low-density a-InGaZnO<sub>4</sub> (ρ = 5.53 g/cm³), In atom (neighbours O at 2.04, 2.05, 2.17, 2.35 and 2.52 Å; nearest metal Zn at 3.05 Å; 2.82 Å from the defect) at an O vacancy (charge +1; the missing O was bonded to 3 In and 1 Ga; nearest metals Ga at 2.2 Å, In at 2.3 Å, In at 2.4 Å, In at 2.8 Å and In at 3.0 Å) by HSE06 on r2SCAN geometries (remark: a learned potential made the glass; this form is never the stable one in HSE06) -> integrated s spin density within the atom's PAW sphere 0.004 electrons, α minus β p-electron population in the atom's PAW sphere 0.010 electrons, local d spin magnetization in the PAW sphere 0.008 electrons